Calculated properties

one Ir atom filling a single Ti vacancy 1.1 Å beneath the Si/Ti-terminated (0001) facet of Ti5Si3
functional: rev-vdW-DF2
remark: this method missed its lab check on pure metals
substitution energy of Ir for Ti relative to bulk Ir and bulk Ti: -0.37 eV
ΔE_seg (this site minus the equivalent site at 3.8 Å depth): -0.15 eV

amorphous In-Ga-O with In:Ga = 1:2, O atom (bonded to 2 In and 1 Ga; to 2 In and 2 Ga without the defect; 2.88 Å from the defect) at an O vacancy (charge +2; the missing O was bonded to 3 In and 1 Ga; nearest metals Ga at 2.3 Å, In at 2.3 Å, In at 2.4 Å, In at 2.7 Å and Ga at 2.9 Å)
functional: DFT (r2SCAN)
remark: such values missed their lab check; a learned potential made the glass
¹⁷O quadrupole coupling constant (C_Q): 2.93 MHz
quadrupole asymmetry parameter η: 0.33

the reaction CCCHC(CF2)O* → CCCHC(CF)O* + F* on Al/Cu-terminated θ-CuAl2(101)
functional: harmonic transition-state theory on rev-vdW-DF2
remark: this method missed its lab check on barriers
log₁₀ of the forward rate constant k_f (s⁻¹) at 200 °C: 7.6
log₁₀ of the forward rate constant k_f (s⁻¹) at 300 °C: 8.4
log₁₀ of the forward rate constant k_f (s⁻¹) at 400 °C: 9.0
log10 k_b (s⁻¹ per site, unit coverages) at 300 °C: -5.9

gas-phase reaction NbCl4I + HI → NbCl3I2 + HCl
functional: CCSD(T)//ωB97X-D3(BJ)
remark: the same calculation in ωB97M-V missed its lab check on activation energies; its basis overbinds saddles with such heavy atoms, so the barrier is probably too low
H(TS) − H(separated reactants) at 298 K on the singlet (S = 0) surface: 20.9 kJ mol⁻¹

cubic Sc2O3 in Ia-3, Co migration by the interstitial mechanism, path: the lowest for long-range travel, charge +1
functional: hybrid DFT (HSE06)
remark: not checked against measurements
E_mig: 1.57 eV
migration volume ΔV_m = ∂E_m/∂P: 4.3 Å3

Cl atom on the mixed Ni/Si-terminated NiSi(111) surface carrying 7.8 extra Ni per nm², surface cell area 1.16 nm²
functional: optB88-vdW//rev-vdW-DF2
remark: the same calculation in rev-vdW-DF2 missed its lab check on clean surfaces
ΔE_ads (negative for stable adsorption): -3.91 eV
change in adsorption energy relative to the clean surface (positive = weaker binding): -0.10 eV

tetragonal SrTiO3 in I4/mcm, Pd on Ti's site, charge -1, spin 1/2, about C1 symmetry, nucleus: Ti with 6 O at 1.80 to 2.06 Å, 3.91 Å from the atom with the most spin
functional: hybrid DFT (HSE06)
remark: hardly checked against measurements for such a metal; some of the distortion may be the host's own
isotropic hyperfine parameter a for ⁴⁷Ti: -9.79 MHz
⁴⁷Ti anisotropic hyperfine coupling b (A∥ = a + 2b): -1.53 MHz

Cl occupying an interstitial site under the Al-terminated (110) surface of gamma-TiAl, indices of the four-atom cell, 1.5 Cl atoms/nm², most stable site 2.15 to 5 Å deep
functional: BEEF-vdW on rescaled rev-vdW-DF2 geometries
remark: the same calculation in rev-vdW-DF2 missed its lab check on pure metals; metastable, as a structure with a displaced host atom lies lower
energy change on inserting one Cl atom into the solid from gaseous HCl with evolution of ½ H2 gas (negative if energy is released): 3.33 eV
energy with respect to surface-adsorbed Cl: 4.65 eV

amorphous InGaZnO_x (In/Ga/Zn molar ratio 1/3/6), Ga atom (neighbours O at 1.82, 1.89 and 1.93 Å; nearest metal Zn at 2.72 Å; 2.33 Å from the defect) with the most spin in its sphere at an O vacancy holding one H (charge 0; as H on metal; the missing O was bonded to 1 In, 2 Ga and 1 Zn; nearest metals Zn at 1.7 Å, Ga at 1.9 Å, Ga at 2.3 Å, In at 2.7 Å and Ga at 3.2 Å)
functional: LAK on r2SCAN geometries
remark: a learned potential made the glass; it may ionize in a larger cell; this form is never the stable one in HSE06
spin-up minus spin-down s-electron count in the atomic PAW sphere: 0.115 electrons
spin-up minus spin-down p occupancy of the atom's PAW sphere: 0.093 electrons
spin-up minus spin-down d occupation in the atom's PAW sphere: 0.012 electrons

4H-silicon carbide, Si-site Nb, 4H polytype, charge 0, spin 1/2, on the quasi-cubic site of Si, about C1 symmetry, nucleus: C with 3 Si at 1.86 to 1.87 Å and 1 Nb at 2.12 Å, 2.12 Å from the atom with the most spin
functional: hybrid DFT (HSE06)
remark: not fully relaxed
principal ¹³C hyperfine coupling constant of smallest magnitude: -12.3 MHz
¹³C hyperfine tensor eigenvalue with the second-largest absolute value: -15.1 MHz
¹³C hyperfine tensor eigenvalue with the largest absolute value: -16.9 MHz
core contribution to A_iso(¹³C): 0.98 MHz

reaction MoCp2* → Mo(cyclo[CCHCHCHCH])(Cp)* + H* on Si-terminated tetragonal MoSi2(112)
functional: harmonic transition-state theory on r2SCAN+rVV10//rev-vdW-DF2
remark: the same calculation in rev-vdW-DF2 missed its lab check on barriers; an adsorbate's ring lies on the surface, and has nearly left its metal; the barrier may be too low, as DFT didn't follow the whole path
log10 k_b (s⁻¹ per site, unit coverages) at 300 °C: -7.3

α-cristobalite SiO2(101) with a single-silanol density of 4.9 nm⁻², loss peak (mostly the O-H stretch of weakly hydrogen-bonded OH bonded to Si; the higher in wavenumber of 2 such) in the infrared difference spectrum (after less before, reacting groups only, field normal to the surface, 20 cm-1 line width) of the step O-H* + Hf(MeCp)2Me(OMe) → O-Hf(MeCp)2(OMe)* + CH4, cell area 1.6 nm²
functional: r2SCAN+rVV10
remark: not checked against measurements; the product may have lower forms
integrated IR intensity of a single line as high as the loss peak, per cell: 8.9 km/mol

In0.5Ga0.5As(110) (clean surface), etch step *GaBr2 + HBr(g) → *GaBr2-Br + H (on 1 As), where Br is shared with In (HBr splitting its H-Br bond; once the site has reacted with 2 HBr), 1.46 nm² surface cell
functional: r2SCAN+rVV10
remark: not checked against measurements; the alloy is an ordered stand-in; the molecule first splits at other atoms
ΔE‡ from an intermediate: 1.06 eV
transition-state energy relative to the separated reactants: -0.27 eV
energy barrier for the reverse reaction, starting from an intermediate: 1.25 eV

gaseous S(OH)(OtBu), name: (tert-butoxo)(hydroxo)sulfur
functional: binary-encounter-Bethe (BEB) theory on G0W0 levels//ωB97X-D3(BJ)
remark: not checked against measurements
electron energy at the ionization cross section maximum: 77 eV

near-interfacial H_i defect in the a-HfO2/single-layer WSe2 heterostructure, 4.0 Å into the amorphous HfO2 from interface 1, bonded to 1 O at charge +1, bonded to 2 Hf at charge -1, Fermi level at the VBM of monolayer WSe2, against H2 molecules
functional: HISS
remark: one site in one model; not checked against measurements
ΔH_f (q = +1): -0.72 eV
ΔH_f (q = -1): 1.76 eV

diamond-cubic germanium, substitutional N impurity complexed with a lattice vacancy, at the measured lattice, charge -2, spin 1/2, about Cs symmetry, nucleus: Ge with 4 Ge at 2.46 to 2.50 Å, 4.44 Å from the atom with the most spin, mean of 2 alike
functional: hybrid DFT (HSE06)
remark: probably depends on the cell's size; sensitive to the k-mesh; the isotropic part lacks core polarization
a_iso(⁷³Ge): -7.75 MHz
⁷³Ge anisotropic hf coupling A_aniso (A∥ = A_iso + 2A_aniso): -0.86 MHz

amorphous In-Zn-O with In:Zn = 1:3, In atom (bonded to 5 O; 3.63 Å from the defect) at an O vacancy holding two H (charge 0; as two H on metals; the missing O was bonded to 4 Zn; nearest metals Zn at 1.7 Å, Zn at 2.0 Å, Zn at 2.5 Å, Zn at 3.1 Å and Zn at 3.4 Å)
functional: HSE06 on r2SCAN geometries
remark: such values missed their lab check, which had only other elements; a learned potential made the glass; includes a lasting rearrangement of the glass
C_Q (e²qQ/h) of ¹¹⁵In: -223 MHz

hydroxylated m-ZrO2(001) with 7.5 bridging OH/nm², band of the bend of OH bonded to two Zr (the 4th highest in wavenumber of 4 such; one mode per cell) at the reacting site after the step O-H* + MoO2Cl2 → O-MoO2Cl* + HCl, cell area 1.1 nm²
functional: DFT (PBEsol)
remark: not checked against measurements; the product may have lower forms; less sure, as it couples to atoms that were held
integrated IR absorption intensity per cell, polarised along the surface normal: 10 km/mol

β-Si3N4(0001) with 6.0 NH2 and 6.0 NH per nm², reaction N-Ta(NtBu)(NEt2)2* + NH3 + NH3 → N-Ta(NtBu)(NH2)(NEt2)* + HNEt2 + NH3 (co-reactant's ligand exchange; following N-H* + Ta(NtBu)(NEt2)3 → N-Ta(NtBu)(NEt2)2* + HNEt2; the grafted Ta is bonded to one NH of the surface), 1.50 nm² cell
functional: HSE06-D3(BJ)//r2SCAN+rVV10
remark: r2SCAN+rVV10 missed its lab check on barriers
E_act (adsorbed reactants → TS): 1.29 eV
transition-state energy relative to the separated reactants: 0.47 eV
reverse barrier from the adsorbed products: 0.63 eV

amorphous In-Ga oxide (In:Ga = 1:1), Ga atom (bonded to 5 O; 2.91 Å from the defect) at interstitial H (charge -1; as a hydroxyl; nearest metals Ga at 2.5 Å, In at 2.5 Å, In at 2.7 Å, In at 2.7 Å and In at 2.8 Å)
functional: DFT (r2SCAN)
remark: such values missed their lab check; a learned potential made the glass; it may ionize in a larger cell; metals trap two of the electrons, and in HSE06 such forms are almost never as stable as charge +1; includes a lasting rearrangement of the glass
C_Q(⁷¹Ga): -15.9 MHz
quadrupole asymmetry parameter η: 0.58

substrate-free ZrO2 film with a thickness of 6 cation layers, cut parallel to the (001) plane of the polar Pca21 crystal, polar axis: c, cell: 1x2 (53 Å²), adsorbates per cell: 2 each of OH⁻ (positive face) and H⁺ (negative face), dopants per cell: 1 Ba on Zr sites (middle layers), O vacancies per cell: 1
functional: r2SCAN+rVV10
remark: not checked against measurements
average bond-vector change from doping in cation layer 1, counting from the positively polarized face: 0.06 angstrom
average bond-vector change from doping in cation layer 2, counting from the positively polarized face: 0.07 angstrom
average bond-vector change from doping in cation layer 3, counting from the positively polarized face: 0.29 angstrom
average bond-vector change from doping in cation layer 4, counting from the positively polarized face: 0.51 angstrom
average bond-vector change from doping in cation layer 5, counting from the positively polarized face: 0.40 angstrom
average bond-vector change from doping in cation layer 6, counting from the positively polarized face: 0.28 angstrom

wurtzite GaN in P63mc, interstitial Mo, charge +2, spin 1, about Cs symmetry, nucleus: Mo with 6 N at 2.08 to 2.43 Å and 5 Ga at 2.31 to 2.69 Å, part of the defect and with the most spin
functional: r2SCAN on HSE06 geometries
remark: not checked against measurements
eQV_zz/h for ⁹⁵Mo: 3.65 MHz

a shorted capacitor of polar (Pca21) Hf0.5Zr0.5O2 (001) between Ta-ended TaN(111) electrodes, 8 cation planes thick, ordered alloy, rock-salt TaN strained to fit the film, abrupt single-domain model, polarization counted from cubic fluorite, with 1/2 O added and 1/2 H added for each outermost cation at its top interface, polarized away from the top interface
functional: LDA on r2SCAN+rVV10 geometries
remark: not checked against measurements; an electrode reconstructed; a band edge may be pinned at the Fermi level
E_⊥ in the film (normal to the film plane, negative if opposing P): 7.5 MV/cm

an extra W atom in organosilicate glass (SiCOH) with CH2 as a quarter of its bridges, mean over cells' lowest sites
functional: DD-PBE0 on r2SCAN geometries
remark: not checked against measurements; the glass is a bond-switching model; this method may prefer other sites
(3+/2+) triple donor level above the valence band: 1.42 eV
(2+/+) double donor level above the valence band: 2.97 eV
(+/0) donor level above the valence band: 4.01 eV